First-principles data

HSE06 gives CdMg$_{3}$NaP$_{3}$ in Pmm2, #25 (remark: doubtful: it includes the strain energy of another functional's geometry) a formation energy of -0.5 eV per atom.

GGA-PBEsol predicts that BaAu5 in P6/mmm has a formation energy of -0.4 eV per atom.

r²SCAN predicts that GaAuTe$_{2}$ in I$\bar{4}$2d, #122 has a formation energy of -0.3 eV per atom.

GGA-PBEsol gives Ag$_{3}$Ge in Pm$\bar{3}$m, #221 a formation energy of 0.1 eV per atom.

PET-OMat-S (machine-learned potential) predicts that CrW$_{2}$TiN$_{4}$ in P3m1, #156 (P3m1-ordered, unlike-pair fraction 4%) has a formation energy of -0.7 eV per atom.

PET-MAD-S 1.6 (machine-learned potential) predicts that HfAgScTe$_{4}$ in Imma, #74 has a formation energy of -1.0 eV per atom.

r²SCAN predicts that GaCu$_{8}$ in I4/mmm, #139 has a formation energy of 0.0 eV per atom.

MACE-MPA-0 (machine-learned potential) gives ordered HfSn$_{0.5}$Si$_{0.5}$O$_{4}$ in Cmm2, #35 a formation energy of -2.9 eV per atom.